Computed values

At the rev-vdW-DF2 level, SiH2CH3 adsorbed on Ru/Si-terminated CsCl-type RuSi(110) precovered with 6.2 CO per nm² (simulation cell of 0.97 nm² in the surface plane) shows a net QTAIM charge on the adsorbate of 0.18 e, a change in work function due to adsorption of -0.34 eV and an ω$_{max}$ of the adsorbate (harmonic) of 3045 1/cm. According to rev-vdW-DF2, the band of the antisymmetric C-H stretch of CH3 bonded to three Ru (4 modes per cell) at the reacting site before the step AlMe2* → AlMe* + Me* (earlier: AlMe3 monomer dissociates at its bond to Me) on adsorbate-free Ru(0001) (lateral cell size 1.0 nm²) (remark: not checked against measurements; one Me had left the Al atom beforehand, which the equation doesn't show; other bonds also changed, which the equation doesn't show) has an IR intensity per cell with the field normal to the surface of 0.1 km/mol. At the r2SCAN meta-GGA level, F replacing O adjacent to Y replacing Zr in ordered Hf$_{0.5}$Zr$_{0.5}$O$_2$ [Pc, monoclinic] (-2 charge state, polar o-phase, Hf and Zr ordered on alternate (001) planes, O site with O–Zr = 2.04–2.16 Å (×2) and O–Hf = 2.13 Å (×1)) (remark: such values missed their lab check) shows a mean initial-state O 1s binding energy shift of 2 atoms at 2.3 Å from the defect centre, relative to the pristine crystal of -0.43 eV, an oxygen 1s initial-state chemical shift in binding energy, referenced to the perfect lattice and averaged over the 2 atoms in the lower-valued of 2 distinct sets lying 2.8 Å from the centre of the defect of -0.51 eV, an O 1s BE(defective) − BE(pristine), initial state only, single atom, higher-valued of 2 kinds of site at 2.8 Å from the defect centre of -0.45 eV, an initial-state ΔE$_B$(O 1s), defective minus perfect crystal, for a single atom 3.0 Å from the defect centre (lower signed value of 2 site types there) of -0.40 eV, an O 1s BE(defective) − BE(pristine), initial state only, single atom, higher-valued of 2 kinds of site at 3.0 Å from the defect centre of -0.24 eV and an O 1s binding energy shift relative to defect-free bulk in the initial-state approximation (single atom 3.3 Å from the defect centre) of -0.22 eV. According to r2SCAN+rVV10, the etch step *GaCl2 + HCl(g) → *GaCl2-Cl + H (on 1 As), where Cl is shared with Ga (HCl splitting its H-Cl bond; once the site has reacted with 2 HCl) on unpassivated In$_{0.5}$Ga$_{0.5}$As(110) surface (periodic slab with a lateral area of 1.46 nm²) (remark: the alloy is an ordered stand-in; the molecule first splits at other atoms; the reference surface relaxed to a lower form; the saddle covers only a later part of the step; the site starts with other ligands than the equation's) has a Δμ$_⊥$ per cell (initial surface → TS, outward positive) of -0.01 e Å. According to r2SCAN+rVV10, a short-circuited capacitor of monoclinic P21/c ZrO$_2$ (001) between Ta-terminated TaN(111) electrodes (8 cation planes thick, clamped to the polar phase's lattice, twofold axis a along the polar phase's long axis, rock-salt TaN strained to fit the film, abrupt single-domain model, at the narrower of its two interfaces) (remark: not checked against measurements; the film reconstructed here) has a number of contacts per unit area between film O and electrode Ta atoms of 18.8 per nm², a shortest O(film)–Ta(electrode) distance of 2.06 angstrom, a mean contact distance between the film's oxygen and the electrode's tantalum atoms of 2.21 angstrom, a number of contacts per unit area between film Zr and electrode Ta atoms of 28.8 per nm², a shortest Zr(film)–Ta(electrode) distance of 2.81 angstrom and a mean contact distance between the film's zirconium and the electrode's tantalum atoms of 3.35 angstrom. At the r2SCAN on HSE06 geometries level, Al replacing Si adjacent to Cl replacing C in 4H-CSi (4H polytype, charge -1, spin 1/2, on the hexagonal site of C and the quasi-cubic site of Si, about C1 symmetry, nucleus: Si with 3 C at 1.83 to 1.84 Å, 1 Cl at 2.47 Å and 1 Si at 2.63 Å, with the most spin) (remark: the isotropic part lacks core polarization) shows a ²⁹Si isotropic hf coupling (A$_{xx}$ + A$_{yy}$ + A$_{zz}$)/3 of -146 MHz and an axial component b of the ²⁹Si hyperfine tensor (A∥ = a + 2b) of -44.3 MHz. At the LC-ωPBE-D3(BJ)/SMD//B3LYP-D4 level, the breaking of the Ga-As bond in a cluster model of GaAs, Ga(OH)$_2$(H$_2$O)-AsH$_2$, on reaction with H$_3$PO$_4$ in the aqueous phase (explicit solvation by 6 further H2O, 1 mol dm⁻³ etchant, mechanism in which the metal first coordinates the new ligand) (remark: this method missed its lab check; in ωB97M-V/SMD it lies below a neighboring minimum, so is no barrier from that side; the vibrations don't confirm a saddle; includes the metal's uptake of water; the metal may hold too few waters) shows a TS3 free energy vs. free reactants (Ga-As bond rupture, 25 °C) of -9.0 kJ mol⁻¹. At the RPBE//rev-vdW-DF2 level, *CH$_3$C(CH$_3$)N → *CH$_3$C(CH$_2$)N + *H on NiAl(100) (Al-terminated) shows an E$_a$ from the adsorbed reactant of 1.12 eV. According to DD-r2SCAN, C on O's site next to Sc on Hf's site in HfO2 [Pca21] (in its lowest form at each charge) (remark: not checked against measurements) has a (+3/+2) CTL above the VBM of 3.11 eV, a pressure coefficient of ε(+3/+2) − E$_V$ of -21 meV/GPa and a pressure coefficient of the (+3/+2) transition level relative to the conduction band, as depth below the CBM of 33 meV/GPa. According to rev-vdW-DF2, RhH(PF$_3$)$_4$ adsorbed on Rh(111) with a precoverage of 5.7 CO nm⁻² (simulation cell of 1.57 nm² in the surface plane) has a net QTAIM charge on the adsorbate of -0.23 e, a change in work function due to adsorption of -0.28 eV and an ω$_{max}$ of the adsorbate (harmonic) of 1249 1/cm. At the r2SCAN+rVV10 level, the reaction N-H* + N-Ti(OiPr)3* → (N)2Ti(OiPr)2* + iPrOH (later ligand exchange; following N-H* + Ti(OiPr)4 → N-Ti(OiPr)3* + iPrOH; the grafted Ti is bonded to one NH of the surface) on β-Si$_3$N$_4$(0001) slab with 6.0 NH$_2$ and 6.0 NH surface sites per nm² (periodic cell with a 1.50 nm² cross section) (remark: charges from the smooth valence density) shows a Bader charge Q$_B$ (reacting N, TS) of -1.77 e, a Bader charge Q$_B$ (reacting H, TS) of 0.64 e, a Bader charge Q$_B$ (reacting Ti, TS) of 2.18 e and a Bader charge Q$_B$ (reacting O, TS) of -1.24 e. At the ωB97M-V/SMD//B3LYP-D4 level, the aqueous cleavage of the Si-O bond of SiH(SiH3)2-OH (a cluster model of silicon) by F⁻ (3 further explicit waters, etchant at 1 mol/L, associative path) (remark: this method missed its lab check; rough, as its top isn't a saddle) shows a log10(k$_{Eyring}$/s⁻¹) per bond at 25 °C with 1 mol/L etchant of -2.5 and a log_10 of the second-order transition-state theory rate constant per bond in M⁻¹ s⁻¹ (25 °C, dilute limit) of -2.5. At the r2SCAN+rVV10 level, the reaction O-Cu(dmap)* + N2H4 → O-Cu(NHNH2)* + Hdmap (co-reactant's ligand exchange; following O-H* + Cu(dmap)2 → O-Cu(dmap)* + Hdmap; the grafted Cu is bonded to one O and one OH of the surface; dmap = 1-dimethylamino-2-propoxo) on OH-terminated α-cristobalite SiO$_2$(101), 4.9 single SiOH/nm² (1.63 nm² slab cell) (remark: the reference surface relaxed to a lower form) shows a R(H-O) in the transition-state geometry, new bond of 1.39 angstrom, a R(Cu-N) in the transition-state geometry, new bond of 1.99 angstrom, a R(N-H) in the transition-state geometry, bond broken of 1.14 angstrom, a R(Cu-O) in the transition-state geometry, bond broken of 2.83 angstrom, a R(Cu-N) in the transition-state geometry, bond broken of 1.96 angstrom and a lower bound on ν$_{imag}$ at the transition state of 125 1/cm. According to HSE06 on r2SCAN+rVV10 geometries, a free-standing (001) film of 6 cation layers cut from polar orthorhombic (Pca21) ZrO2 (polar axis c, 1×2 cell, with 1 × (O²⁻ added on the positive face and O²⁻ taken off on the negative face) per 53 Å² cell) (remark: not checked against measurements; it may have no barrier to the lower form; rough, as the bare film leaves this phase; only metastable) has a per-pair energy of adding charges to the surfaces of the bare film (negative means energetically favourable) of 2.891 eV. According to CCSD(T)//ωB97X-D3(BJ), the gas-phase oxidative addition IrCl3 + Si2H6 → Ir(SiH3)2Cl3 (remark: the same calculation in ωB97M-V missed its lab check on transition metals' reaction enthalpies; a species has a lower, rearranged form; strong spin-orbit coupling is left out) has a reaction enthalpy ΔH$_r$ (298 K) of -178.9 kJ mol⁻¹. According to GGA-PBEsol, the band of the umbrella of CH3 bonded to Si (3 modes per cell) at the reacting site after the step O-H* + SiMe3(NMe2) → O-SiMe3* + HNMe2 on AlN(10$\bar{1}$0) with OH and H coadsorbed one per site on all first-layer Al and N atoms respectively (lateral cell size 0.9 nm²) (remark: not checked against measurements; the product may have lower forms; rough, from few k-points) has an IR band intensity per simulation cell (sum over both field directions parallel to the surface) of 120 km/mol. At the RPBE//rev-vdW-DF2 level, AlHCl2(ads) → AlCl2(ads) + H(ads) on Al/Cu-terminated θ-CuAl2(101) shows an E$_a$ from the adsorbed reactant of 0.11 eV and an apparent activation barrier, referenced to the gas-phase reactant of -0.66 eV. According to HSE06 on r2SCAN geometries, a Ga atom (bonded to 4 O; 3.28 Å from the defect) at an O vacancy holding two H (charge +2; as one H on metal and a hydroxyl; the missing O was bonded to 1 In, 1 Ga and 2 Zn; nearest metals Ga at 1.9 Å, Zn at 2.0 Å, In at 2.6 Å, Ga at 3.3 Å and Zn at 3.5 Å) in amorphous In-Ga-Zn oxide (In:Ga:Zn = 1:1:4) (remark: such values missed their lab check; a learned potential made the glass; the structure isn't a minimum in HSE06) has a gallium-71 quadrupolar coupling C_Q of -10.4 MHz. At the r2SCAN meta-GGA level, C replacing Al adjacent to an O vacancy in alpha-Al$_2$O$_3$ (total magnetic moment 0 μB for q = +1 and 1 μB for q = 0, metastable configuration at q = 0) (remark: one charge is never the lowest (negative U); such barriers missed their lab check, and real ones can be far lower) shows a non-radiative electron-capture barrier by Marcus theory, starting from charge state +1 of 0.48 eV, a ΔE$_b$ for hole capture, q = 0 (classical, from potential energy curves along the configuration coordinate) of 0.92 eV and a Marcus hole-capture barrier, q = 0 of 0.79 eV. According to ωB97X-D3(BJ), gaseous AlMe2(hmds)⁺ (doublet, cation of: (bis(trimethylsilyl)amido)dimethylaluminium) has a r(Al-C) (center to ligand) of 1.931 angstrom, an Al–N separation of 1.892 angstrom, a ∠C–Al–C of 134 ° and an angle C-Al-N of 113 °. At the r2SCAN with HSE06 band edges level, an interstitial Cr atom in CaF$_2$ [Fm$\bar{3}$m, cubic] (remark: a lower state may be missing; an unsure finite-size correction; such peaks were too low in GaN) shows an emission peak energy for radiative hole capture in charge state +1 of 3.50 eV. At the ωB97M-V/SMD//B3LYP-D4 level, the aqueous cleavage of the Ge-Ge bond of Ge(GeH3)(OH)2-GeH3 (a cluster model of germanium) by OH⁻ (1 further explicit water, etchant at 1 mol/L, associative path) (remark: this method missed its lab check; with so few waters the separated reactants lie too high, so the etchant seems too reactive) shows an E$_{el}$(product complex) − E$_{el}$(separated reactants) of -57.5 kJ mol⁻¹. At the ωB97X-D3(BJ) level, the gas-phase protolysis RuCp2 + PH3 → Ru(PH2)Cp + CpH shows an entropy of reaction at 298 K and 1 bar of 59.1 J/(mol K) and a zero-point energy correction to the reaction enthalpy of -1.6 kJ mol⁻¹. At the HSE06 (relaxed in HSE06) level, the molecular O$_2$ interstitial defect in amorphous GaZnO (Ga/Zn = 2/1) (at the edge of a void, where it stays an S = 1 O$_2$ molecule at net charge 0, neither O attached to a metal, electron chemical potential at the CBM, O$_2$ gas reservoir) (remark: a learned potential made the glass; not checked against measurements, and a related check on crystals missed; without dispersion; one site in one model) shows a defect formation energy E^f[X^q] for q = 0 of 0.79 eV, a defect formation energy E^f[X^q] for q = -1 of -0.10 eV and a defect formation energy E^f[X^q] for q = -2 of -1.36 eV. According to HSE06 hybrid DFT, a V_O in a stack of (001) m-HfO$_2$ between (001) Ti$_3$AlC electrodes (in m-HfO$_2$, 6.7 Å from the outermost atomic plane of the electrode at interface 2, coordinated by 4 Hf, 7.5×10¹³ cm⁻²) (remark: one site in one model; includes a false magnetism of the electrode) has a defect charge state q at the Fermi level of the electrode of 0.00 e, a number of electrons transferred from the defect to the electrode (Bader) of 0.01 and a shortest distance across the vacancy, Hf-Hf of 3.40 angstrom. According to PBEsol + harmonic transition-state theory on rescaled r2SCAN geometries and vibrations, C$_{i}$ migration in RhSi [Pnma, orthorhombic] (in the direction of most rapid transport, [100]) (remark: not checked against measurements) has a common logarithm of the diffusion constant in m² s⁻¹ at 100 °C of -21.0, a common logarithm of the diffusion constant in m² s⁻¹ at 400 °C of -14.4, a common logarithm of the diffusion constant in m² s⁻¹ at 800 °C of -11.4, an activation energy for diffusion from the Arrhenius slope at 400 °C of 1.08 eV and a log₁₀ of the diffusivity prefactor in m²/s at 400 °C of -6.3. At the LAK with a full core hole on r2SCAN geometries level, an O atom (of a hydroxyl; neighbours Ga at 1.89 Å (which has 4 O), Ga at 2.03 Å (6 O); H at 0.974 Å; 0.97 Å from the defect) at interstitial H (charge +1; as a hydroxyl; nearest metals Ga at 2.3 Å, Ga at 2.5 Å, Ga at 2.5 Å, Ga at 2.7 Å and Ga at 3.2 Å) in amorphous In-Ga oxide (In:Ga = 1:5) (remark: such values missed their lab check; a learned potential made the glass) shows an O K-edge XANES onset shift (same atom, with defect minus without) of 1.88 eV and an O K-edge XAS centroid shift vs. the same atom in the defect-free structure of 0.80 eV. According to r2SCAN meta-GGA, one additional Mo atom in normal-density a-SiO$_2$ (bond-switching model) (q = +1, cell-to-cell mean) (remark: not checked against measurements; the glass is a bond-switching model) has an activation barrier for moving 10 Å from the ground-state site of 0.74 eV. At the r2SCAN ΔSCF on r2SCAN+rVV10 geometries level, an O atom (in C2H5O; bonded to C, and to 3 Ta of the surface) of reacted EtOH (split into C2H5O (on Ta) and H (on Ta)) on bare θ-TaN(0001), ending in Ta (coverage 1.12 per nm²) (remark: not checked against measurements; the surface is metastable, as it has a lower form; other products may be lower) shows a core-level O 1s binding-energy shift (relative to O bonded to H and C in gaseous EtOH, after adding the adsorbate-free surface's work function) of -1.14 eV, an initial-state part of the O 1s shift (relative to O bonded to H and C in gaseous EtOH, after adding the adsorbate-free surface's work function) of 3.04 eV and a final-state (screening) part of the O 1s shift (relative to O bonded to H and C in gaseous EtOH, after adding the adsorbate-free surface's work function) of -4.18 eV. At the r2SCAN meta-GGA level, an H atom (neighbours Zn at 1.65 Å (which has 3 O), Zn at 1.68 Å (3 O); nearest O at 2.54 and 2.79 Å) at an O vacancy holding one H (charge +1; as H on metal; the missing O was bonded to 1 In, 1 Ga and 2 Zn; nearest metals Zn at 1.9 Å, Zn at 2.0 Å, Ga at 2.1 Å, In at 2.4 Å and In at 3.3 Å) in amorphous phase of In-Ga-Zn-O with 2:3:1 cation stoichiometry (remark: such values missed their lab check, which had only other elements; a learned potential made the glass; the sign means little, as η is near 1) shows a ²H quadrupole coupling C_Q (eQV_zz/h) of -0.042 MHz and a quadrupole asymmetry parameter η of 0.94. According to GGA-PBEsol, the band of the twist of NH2 bonded to Ga and Hf (mixed with the rock of NH2 bonded to Ga; one mode per cell) at the reacting site after the step N-H* + HfCl4 → N-HfCl3* + HCl on GaN(10$\bar{1}$0) with NH$_2$ and H coadsorbed one per site on all first-layer Ga and N atoms respectively (lateral cell size 1.0 nm²) (remark: not checked against measurements; the product may have lower forms; rough, from few k-points) has an IR band intensity per simulation cell (sum over both field directions parallel to the surface) of 68 km/mol. At the optB86b-vdW on r2SCAN geometries level, Ir on Zr's site in ZrSi2 [Cmcm] (remark: not checked against measurements) shows a solution energy of Ir relative to bulk Ir and bulk Zr of 2.56 eV.